intermetallic BaPt2Cd3 (P6/mmm), spin polarization neglected | r2SCAN | formation enthalpy -0.51 eV/atom
scandium iridium silicide (Sc2Ir3Si5) (Ibam) | r2SCAN | magnetic moment per atom 0.00 μB per atom
F5Lu2NaO (P1) | r2SCAN | formation enthalpy -3.97 eV/atom
ClCsLaTe2 (P-3m1) | r²SCAN+rVV10 | formation enthalpy -1.58 eV/atom